Calculations on V_O near an interface of HfO$_{2}$/SiO$_{2}$/Si(110) (1.0 Å into the amorphous SiO2 from interface 2, the first interface of SiO2 with HfO2, at a site bonded to 2 Hf + 1 Si) with r²SCAN (remark: one site in one model; one charge is only metastable; includes a wider rearrangement of the stack; the same calculation in HSE06 missed its lab check) yield a transition level above valence band of Si (+2/+1) of -0.06 eV and a transition level above valence band of Si (+2/0) of -0.31 eV.

Calculations on interstitial H near the interface of Al2O3 on Si(001) (0.2 Å into the Si from interface 2, the lower (001) face of Si against Al2O3, bonded to 1 O at charge +1, bonded to 1 Si at charge -1) with TASK (remark: one site in one model; the same calculation in HSE06 missed its lab check) yield a transition level above valence band of Si (+1/-1) of 0.27 eV.

With r²SCAN, we obtain for the complex of a regular Si–Si bond and added O close to the Si(001)–SiO$_{2}$ interface (structural model 3) (1.6 Å into the Si from interface 1) (remark: one site in one model; one charge is only metastable; the defect moves or rebonds away from this site; the same calculation in HSE06 missed its lab check) a transition level above valence band of Si (+2/0) of -0.67 eV.

With HSE06, we obtain for a Si dangling bond (backed by three Si, a model of the Pb1 centre) with B in place of the Si near the interface of Si$_{4}$O$_{5}$N$_{2}$ on a Si(001) substrate (1.1 Å into the Si from interface 2) (remark: one site in one model; one charge is only metastable; this method missed its lab check) a transition level above valence band of Si (0/-1) of 1.17 eV.